DFT results

According to SCAN, Bi at the Te position in Ge2SeTe (#160) (substituted fraction x = 1/7) (remark: doubtful: it includes the strain energy of another functional's geometry) has a substitution energy of 1.08 eV.